Simulation summary

surface-fluorinated (-111)-oriented monoclinic HfO2 (fluorine areal density 18.3 nm⁻²), surface Hf atom (bonded to 7 O and F; 5.5 Å below the adsorbate-free surface's top heavy atom) beside intact adsorbed NMe3, areal coverage of 0.76 per square nanometer by r2SCAN on r2SCAN+rVV10 geometries (remark: the surface is metastable, as it has a lower form; a bond of the surface opens) -> Bader charge of Hf (ground state) 2.67 e, Bader charge of Hf (with the core hole, counting its charge) 2.82 e